{"compound": "Ag2Al2TeSe3", "space_group": "C2", "method": "r²SCAN+rVV10", "constant-volume specific heat capacity at 298 K [J/(g K)]": 0.292}
{"compound": "Cd3Zn2TeSe4", "space_group": "Imm2, No. 44", "method": "r²SCAN+rVV10", "constant-volume specific heat capacity at 298 K [J/(g K)]": 0.263}
{"compound": "hexagonal Y(OH)3", "space_group": "P6_3/m, No. 176", "method": "r²SCAN", "constant-volume specific heat capacity at 298 K [J/(g K)]": 0.775}
{"compound": "SrMnF5", "space_group": "C2/c", "method": "r²SCAN+U", "constant-volume specific heat capacity at 298 K [J/(g K)]": 0.630}